Ba3GaGe3 (Imm2) by anisotropic Eliashberg theory in r2SCAN → anisotropic Migdal–Eliashberg critical temperature T$_c$ calculated with r²SCAN 2.3 K
Zr-Zn-Sn compound Zr$_6$ZnSn (Pm-3) by r2SCAN with the coupling to phonons → r2SCAN Sommerfeld coefficient 31.91 mJ/(mol K²)